DFT results

According to r²SCAN, wurtzite zinc oxide has a G of 42 GPa and a Young modulus of 115 GPa. In the lab, ZnO (P63mc) shows a shear modulus of 46 GPa (polycrystal, 298 K) and a Young's modulus of 125 GPa (polycrystal, 298 K).

According to r2SCAN+rVV10, silver plumbite (C2/c) has a G of 17 GPa and a Young modulus of 47 GPa.

At the r²SCAN level, RbSc3Te4 (P63/mmc) shows a G of 24 GPa and a Young modulus of 60 GPa.

According to r²SCAN, Ba3Te4O11 (P-1) has a G of 18 GPa and a Young modulus of 45 GPa.